DFT results

When ScCo₂BSi (I4mm) is calculated with PET-OMat-S (machine-learned potential), the bulk modulus is 178 GPa.